First-principles data

As3 Co3 Y1 (Ama2, no. 40) by DFT (PBE) -> unit-cell parameter a 16.89 Å, unit cell dimension b 6.754 Å, c 4.139 Å
NaLaZr2O6 (I-42m), on the lattice of NaLaRu2O6 by DFT (PBE) -> average nearest-neighbor distance ⟨dNN⟩ 2.088 Å, mean distance between the zirconium site and the 6 closest atoms 2.018 Å
Bi1 O9 Sr4 V2 (Cm, no. 8) by PBE+U -> formation energy from the elements -2.77 eV atom⁻¹
ordered Cd₀.₂₅Hg₀.₂₅Zn₀.₅S (Cm, no. 8) by Stillinger-Weber (force field) -> modulus of rigidity (Hill average) 33.08 GPa, polycrystalline Young's modulus (Hill) 87.57 GPa, Voigt-Reuss-Hill Poisson ratio ν_VRH 0.324, longitudinal acoustic velocity (polycrystalline average) 4.873 km/s, transverse elastic wave velocity in the polycrystal 2.489 km/s, Debye temperature from elastic constants 295.3 K
ordered Ge₀.₅Sn₀.₅O₂ (P2₁/c, no. 14), ε_biax = +1.6% in the (001) plane by DFT (r2SCAN) -> theoretical min. direct gap 1.746 eV
Al3 C5 Zr3 (P6₃/mmc, no. 194), uniaxially strained by -1.5% along [11̄00], zero transverse strain by PET-OMat-S (machine-learned potential) -> total energy per atom referenced to zero strain 3.430 meV/atom, uniaxial stress (tension positive) -6.053 GPa
WPtSe2Te2 (P3m1) by optB88-vdW -> electronic density of states near the Fermi level (within about 0.2 eV) 0.477 states/eV per atom
Pt2 Si3 V1 (Pmc2₁, no. 26), ε_biax = -2.4% in the (001) plane by DFT (PBEsol) -> electronic density of states near the Fermi level (within about 0.4 eV) 0.331 states/eV per atom, total energy per atom referenced to zero strain 19.68 meV/atom, average of the two in-plane principal stresses (tension taken as positive) -9.572 GPa